DFT results

Q: What does DFT-PBEsol give for VTe2 (space group P6_3mc)?
A: The magnetization M is 0.4 μB/atom.

Q: What does DFT-r2SCAN give for Fe3CoNi (space group Cmcm)?
A: The magnetization M is 2.2 μB/atom.